{"compound": "P42/nmc tetragonal ZrO2 containing 6.25% calcium and 6.25% tungsten on the metal sites", "system": "zero external stress, random alloy modelled by one Zr28Ca2W2O64 SQS", "method": "r2SCAN+rVV10", "remark": "not checked against measurements", "⟨ε∞⟩": 5.06}
{"compound": "polar o-phase HfO2 with Zr replacing 75% of the cations plane by plane, in adjacent cation planes normal to its a axis", "system": "fully relaxed Zr24Hf8O64 supercell", "method": "r2SCAN meta-GGA", "remark": "not checked against measurements", "⟨ε∞⟩": 4.96}